compound  space group  case  method  result  expt.
MgRuO3  #182  -  MACE-MPA-0 (machine-learned potential)  atomic volume 11.4 A^3/atom  -
LiCd2GaS4  #121  -  TASK  calculated widest band gap in the vicinity of the Fermi level 3.599 eV; calculated energy gap between occupied and unoccupied states 3.599 eV  -
Ni2Pt2Al5Si3  #42  -  OFR2  electronic density of states near the Fermi level (within about 0.4 eV) 0.323 states/eV per atom  -
MgAgZn2  I-4m2  neutral Ag-on-Mg antisite, 32-atom cell  r²SCAN  average displacement of first-nearest-neighbor atoms away from the defect site -0.015 Å; displacement d_max of the most displaced host atom 0.069 Å  -
MgY2Zn4  #12  -  r²SCAN  enthalpy of formation -0.37 eV/atom  -
LuIn5C3At6  P31m  -  rev-vdW-DF2  atomic volume 26.5 A^3/atom  -
Ti2Ru5Al3  #2  cadmium-on-aluminum substitution (site 1 of 2), substituted fraction x = 1/9  r²SCAN  substitution energy 2.96 eV  -
barium titanate  #20  -  HSE06  calculated widest band gap in the vicinity of the Fermi level 3.655 eV; calculated energy gap between occupied and unoccupied states 3.655 eV  BaTiO3 (perovskite, P4mm): band gap = 3.3 eV (approximate)
ordered Mg0.25Cd0.75Te  #8  -  HSE06  calculated Eg 1.90 eV  -
ScS  P63/mmc  (10-10) surface, 9.2 Å film  HISS  work function 3.43 eV  -
MgTi  P4/nmm  Zn substituting for Mg, 1 in 18  r2SCAN+rVV10  electronic density of states near the Fermi level (within about 0.4 eV) 0.608 states/eV per atom  -
Mg4Pt2GaGe  #187  -  HSE06  electronic density of states near the Fermi level (within about 0.2 eV) 0.133 states/eV per atom  -
Rb2CrF6  #225  -  r²SCAN  a 8.481 Å  a = 8.506 Å (cubic)
Zr2TiN  P63/mmc  (10-10) surface, 11.0 Å film  r²SCAN  calculated Eg 0.00 eV  -
silver antimony telluride  #12  (010) surface, film thickness 4.3 Å  GGA-PBEsol  calculated Eg 0.63 eV  bulk AgSbTe2 (rocksalt, Fm-3m): band gap = 0.01 eV
ordered SnS1.75Te0.25  #6  neutral sulfur-on-tin antisite (site 1 of 4), 24-atom cell, chemical potentials of the pure elements  r2SCAN+D3(BJ)  formation enthalpy 2.74 eV  -